DFT-r2SCAN gives the (11-1) surface plane of Cs3NpO4(OH)2·3H2O in C2/c, no. 15 (terminated by 2 H, with O (out of CsO2), H, 2 Cs, CsO (out of CsO2), O, OH, O3H, H, H and H beneath, from the bulk band edges) an electron affinity of 2.67 eV. DFT-HSE06 gives the (001) surface plane of weberite-type La3TaO7 (terminated by 2 O, with LaTa beneath, from the bulk band edges) an ionization energy of 6.73 eV. DFT-r2SCAN predicts that the (10-11) surface plane of Ti2Ru3As2 in R3m, no. 160 (Ti-terminated, with Ru, As, Ru, Ti and Ru beneath, from the bulk band edges) has an ionization energy of 3.17 eV. r2SCAN with HSE06 band edges predicts that the fluorine self-interstitial in YOF in P21/c, no. 14 (remark: further charges may be stable) has a unpaired electrons (charge 0) of 1 and a unpaired electrons (charge -1) of 0.00. DFT-r2SCAN gives the (101) surface of ThPSe in P4/nmm (ending in Se over P) a work function of 4.07 eV. DFT-HSE06 gives an antimony-on-sulfur substitution in cubic ZnS a transition level above valence band (+2/+1) of 0.22 eV, a transition level below conduction band (+2/+1) of 3.15 eV, a transition level above valence band (+1/0) of 0.88 eV, a transition level below conduction band (+1/0) of 2.49 eV, a transition level above valence band (0/-1) of 1.51 eV and a transition level below conduction band (0/-1) of 1.86 eV. r2SCAN+rVV10 with HSE06 band edges predicts that a selenium vacancy defect in BaGa2Se4 in Cccm, no. 66 (at fractional coordinates (0.24, 0.91, 0), position 8l) has an emission width at 300 K (electron capture at charge +1) of 0.55 eV. DD-RSH-CAM gives a selenium vacancy defect in Mg2ZnSeS2 in Cmc21, no. 36 a transition level above valence band (+2/0) of 2.68 eV, a transition level below conduction band (+2/0) of 2.01 eV, a transition level above valence band (0/-1) of 4.31 eV, a transition level below conduction band (0/-1) of 0.38 eV, a transition level above valence band (-1/-2) of 4.48 eV and a transition level below conduction band (-1/-2) of 0.21 eV. DFT-HSE06 gives the (001) surface of CsSCN in Pnma (ending in S over Cs, from the bulk band edges) an ionization energy of 6.13 eV. r2SCAN+rVV10 predicts that Sb8Te3 in R-3m, no. 166 has a states at Fermi level with spin-orbit coupling of 0.03 per eV per atom. DFT-HSE06 predicts that Sb on Zn's site in wurtzite ZnO in P63mc (remark: further charges may be stable) has a zero phonon line (hole capture at charge +1) of 1.37 eV, a relaxation energy (hole capture at charge +1) of 0.84 eV, a mean phonon energy (hole capture at charge +1) of 58 meV, a lower bound on the Huang Rhys factor (hole capture at charge +1) of 14.7 and a classical barrier to nonradiative capture (hole capture at charge +1) of 0.08 eV. DFT-r2SCAN gives a neutral sulfur vacancy defect in tolovkite (IrSbS) (sulfur chemical potential at its upper limit) a unrelaxed formation energy of 4.08 eV and a change of net moment of 0.0 μB. DFT-r2SCAN predicts that the (10-10) surface of Ba3MgSb2O9 in P63/mmc (ending in half a plane of Ba2Mg2 over O) has a surface energy of 1.07 J/m². DFT-r2SCAN gives the (100) surface of ScAg2Al in Fm-3m (ending in 2 Ag over ScAl and, on the other side, ending in ScAl over 2 Ag) a mean surface energy of 1.44 J/m² and a mean tensile surface stress averaged over directions of 2.3 N/m. r2SCAN with HSE06 band edges gives a magnesium vacancy defect in Mg2HgZnS4 in I-42m, no. 121 (remark: further charges may be stable) a zero phonon line (electron capture at charge -1) of 1.29 eV, a relaxation energy (electron capture at charge -1) of 0.65 eV, a mean phonon energy (electron capture at charge -1) of 24 meV, a lower bound on the Huang Rhys factor (electron capture at charge -1) of 26.9, a classical barrier to nonradiative capture (electron capture at charge -1) of 0.16 eV and an emission peak if radiative (electron capture at charge -1) of 0.64 eV. DFT-r2SCAN predicts that the (011) surface plane of Ta3B4 in Immm, no. 71 (B-terminated, with B and B beneath and, on the other side, Ta-terminated, with Ta and Ta beneath) has a mean surface energy of 3.70 J/m² and a mean tensile surface stress averaged over directions of 3.1 N/m. DFT-r2SCAN predicts that the (021) surface plane of Hf5B6 in Cmmm, no. 65 (terminated by half a layer of Hf, with Hf, Hf and B beneath) has a surface energy of 3.53 J/m². DD-RSH-CAM predicts that an indium-on-cadmium substitution in HgCd2SeS2 in Cmc21, no. 36 has a transition level above valence band (+1/0) of 1.79 eV and a transition level below conduction band (+1/0) of 0.01 eV. r2SCAN with HSE06 band edges gives Ga vacancy in Nb2Ir2GaSb in I-42d (in the growth that favours it most) a formation energy with Fermi level in mid gap of 3.67 eV. r2SCAN with HSE06 band edges gives the rhodium self-interstitial in perovskite LaRhO3 (under the most favorable growth conditions for the defect) a formation energy with Fermi level in mid gap of 5.40 eV. r2SCAN with HSE06 band edges predicts that the selenium self-interstitial in Ta2Pd3Se8 in Pbam, no. 55 has a unpaired electrons (charge +2) of 0.00, a unpaired electrons (charge +1) of 1 and a unpaired electrons (charge 0) of 0.00. DFT-r2SCAN predicts that the (10-10) surface plane of BaCaMgF6 in P-31c, no. 163 (terminated by Ca (out of CaMg), with 2 F, 2 F, Mg (out of CaMg) and 2 F beneath) has a surface energy of 0.74 J/m². r2SCAN with HSE06 band edges gives F on Se's site in Na2PtSe2 in Cmc21 (site 4a at 0 0.05 0.26, in the growth that favours it most) a formation energy with Fermi level in mid gap of 2.38 eV. r2SCAN+rVV10 with HSE06 band edges gives interstitial Sc in Sc2CF2 in P-3m1 (remark: further charges may be stable) a transition level above valence band (+3/+2) of 1.13 eV, a transition level below conduction band (+3/+2) of 0.72 eV, a transition level above valence band (+2/+1) of 1.50 eV and a transition level below conduction band (+2/+1) of 0.35 eV.